We ran DFT (PBEsol) on GeSi5N8 (space group Pm) (+1.2% (010) biaxial strain) (remark: doubtful) and found that its energy relative to the unstrained cell is 4.554 meV/atom.

We ran PBE+D3(BJ) on Ga4SeS3 (space group P3m1) (+1.5% (0001) biaxial strain) (remark: doubtful) and found that its energy relative to the unstrained cell is 3.461 meV/atom.

We ran PET-OMat-S (machine-learned potential) on Zr2NbO6 (space group P-3m1) (+3.6% (0001) biaxial strain) and found that its energy relative to the unstrained cell is 24.45 meV/atom and its mean in-plane stress, positive in tension is 9.360 GPa.

We ran DFT (PBEsol) on Zn5S2Se2Te (space group R3m) (+0.8% (0001) biaxial strain) and found that its energy relative to the unstrained cell is 0.936 meV/atom and its mean in-plane stress, positive in tension is 1.000 GPa.

We ran DFT (PBEsol) on CsO (space group Immm) (under biaxial strain of +2% in the (100) plane, other dimensions fixed) and found that its energy relative to the unstrained cell is 2.756 meV/atom and its mean in-plane stress, positive in tension is 0.995 GPa.

We ran revPBE+D3(BJ) on In4PAs2Sb (space group Cm) (-1.5% (001) biaxial strain) and found that its energy relative to the unstrained cell is 3.356 meV/atom and its mean in-plane stress, positive in tension is -1.291 GPa.

When ZnCdSeTe (space group R3m) (-1.2% (10-10) biaxial strain) is calculated with DFT (LDA), the energy relative to the unstrained cell is 2.067 meV/atom and the mean in-plane stress, positive in tension is -1.038 GPa.

We ran non-SCC DFTB (tight binding) on coesite (SiO2) (+2.25% (001) biaxial strain) and found that its energy relative to the unstrained cell is 6.707 meV/atom and its mean in-plane stress, positive in tension is 4.462 GPa.